Calculated properties

According to r2SCAN+rVV10 with HSE06 band edges, a film of K3OI(100) on Bi2TeO5(100) has a barrier height for holes going from K3OI to Bi2TeO5 of 0.346 eV and a barrier height for electrons going from Bi2TeO5 to K3OI of -0.386 eV.
According to DFT-r2SCAN, Sc5Ge3 [P63/mcm] (face: (0 0 1)) has a surface energy of the most stable (001) termination of 1.27 J/m².
At the r2SCAN+rVV10 level, Ti2AlN(0001) on top of KO(110), lattice match 2 shows a d_min (film–substrate) of 1.87 Å and an interface dipole of 2.79 eV.
At the DFT-r2SCAN level, the Hf5Ge3/SiGe(100) contact shows a specific interfacial energy of 0.819 J/m².